La2ScZrN4 [P2/m] | r²SCAN | ρ_calc 6.66 g/cm3 | energy above the convex hull of competing phases 86 meV atom⁻¹ | cohesion energy 6.32 eV per atom | D(EF) 0.17 per eV per atom
rhombohedral V2W3O14 [R-3m] | r2SCAN+rVV10 | magnetic moment per atom 0.00 Bohr magnetons per atom
Mg3ZrSn4I18 [P3] | HSE | V/N 43.4 A^3/atom
Li7Zn4GaN6 [C222], (301) surface | r²SCAN | surface energy per unit area 1.25 J/m²
half-Heusler MgCuBi [F-43m] | r²SCAN | magnetic moment per atom 0.00 Bohr magnetons per atom
tetragonal K2Si2O5 [I4/m] | r²SCAN | bulk modulus B 38 GPa
Ti2Os [P-3m1], (10-10) surface | r²SCAN | work function φ 3.40 eV
orthorhombic W5Mo3TcSb [Cmcm] | r2SCAN+rVV10 | formation energy 0.04 eV per atom
tetragonal Zr2Ag2Al [P4/mbm] | r²SCAN | formation energy -0.08 eV per atom
full-Heusler Fe2NbAl [Fm-3m] | TASK | calculated bandgap 0.69 eV
Ba4Nb2O9 [P321] | MS2 | calculated bandgap 3.99 eV
monoclinic LiIrSi2O6 [C2/c] | r²SCAN | magnetic moment per atom 0.00 Bohr magnetons per atom
Cs6RbSiAs7S15 [P1] | r2SCAN+rVV10 | V/N 31.2 A^3/atom
Ag3PO4 [P-43n], (211) surface | r²SCAN | surface energy per unit area 0.56 J/m²
tetragonal Mn5Co8Ir2Si5 [I4/m] | r²SCAN | V/N 11.4 A^3/atom
tetragonal ordered Mg0.75Hg0.25SnAs2 [P-4] | r2SCANh | calculated bandgap 0.92 eV
orthorhombic (NO2)8Au(PF6)7F6 [Cmmm] | HSE06+D3 | V/N 12.6 A^3/atom
orthorhombic PtInTe [Pbca] | r2SCAN+rVV10 | V/N 22.8 A^3/atom
tetragonal Ba3MnO4 [P-421c] | r2SCAN+U | ρ_calc 5.59 g/cm3
tetragonal CaIn2S4 [I-4] | r2SCAN+rVV10 | magnetic moment per atom 0.00 Bohr magnetons per atom
tetragonal La2O [P4/mmm] | r2SCAN+rVV10 | V/N 22.7 A^3/atom
monoclinic LiLa2NbO6 [P21/c] | r²SCAN | ρ_calc 6.10 g/cm3 | cohesion energy 6.61 eV per atom
Mn2Cr5SbO12 [P-1] | r2SCAN+U | largest atomic magnetic moment 4.10 Bohr magnetons | magnetisation μ0M 0.00 T | min(E_non-FM) − EFM -44 meV per magnetic atom
monoclinic GaPaSe4 [C2/m] | r²SCAN | clamped-ion permittivity ε∞ computed with the r2SCAN functional 6.26